## Rh6CoNiAl8 (I4/mmm)
DFT-LDA results
N(E) within ~0.4 eV of E_F: 0.383 states/eV per atom

## monoclinic Na₂Li₂NpO₅ (010) surface (Cm), 9.0-Å-thick slab
HSE results
calculated band gap: 3.6 eV

## monoclinic Mg₂Cd₅STe₆ (Cm), V(Te)× center (site 1 of 6), 28-atom supercell, elemental reference states
HSE results
remark: doubtful: it includes the strain energy of another functional's geometry
E_f: 3.0 eV

## trigonal BaLaAl₂Ge₂ (P3̄m1), V(La)× center, 54-atom supercell, elemental reference states
OFR2 results
remark: doubtful: it includes the strain energy of another functional's geometry
E_f: 3.6 eV